r2SCAN run on stannite-type ZnCu₂SiTe₄, Fe substitutional on Si (FeSi), 1/4 substitution finished: substitution energy = 0.37 eV
LDA run on Cu₂Pd₃W (space group P4/mmm), Ti substitutional on W (TiW), 1/4 substitution (remark: doubtful: it includes the strain energy of another functional's geometry) finished: substitution energy = -1.12 eV
r2SCAN run on Y3AlC (space group Pm-3m), Hg substituting for Al, 1 in 8 finished: substitution energy = 0.14 eV
SCAN run on HfCo₂Si₂ (space group I4/mmm), Nb substitutional on Si (NbSi), 1/10 substitution (remark: doubtful: it includes the strain energy of another functional's geometry) finished: substitution energy = 4.05 eV
PET-OMat-S (machine-learned potential) run on rubidium hexabromotellurate(IV) (Rb₂TeBr₆) (space group I4/m), I substitutional on Br (IBr) (1-fold site), 1/24 substitution finished: substitution energy = 0.46 eV
r2SCAN run on AlMn₂Ti (space group Fm3̄m), In substitutional on Al (InAl), 1/8 substitution (remark: doubtful) finished: substitution energy = 0.75 eV
r2SCAN run on Co₄LaCaGe₄ (space group P4/mmm), Sr substitutional on La (SrLa), 1/4 substitution finished: substitution energy = 0.69 eV
r2SCAN run on AlPtCoTi (space group I4̄m2), Zr substitutional on Ti (ZrTi), 1/8 substitution finished: substitution energy = 0.42 eV
PBEsol run on CdZn2STe2 (space group Imm2), Br substituting for S, 1 in 5 finished: substitution energy = 0.92 eV
SG4 run on Al₃Ru₄Mo (space group I4/mmm), Ag substitutional on Ru (AgRu), 1/16 substitution (remark: doubtful) finished: substitution energy = 1.21 eV
r2SCAN run on MgZnSiO4 (space group Pmc21), Cu substituting for Mg, 1 in 4 finished: substitution energy = 4.89 eV
HSE06 run on post-perovskite magnesium metasilicate, Mn substitutional on Si (MnSi), 1/6 substitution finished: substitution energy = 3.30 eV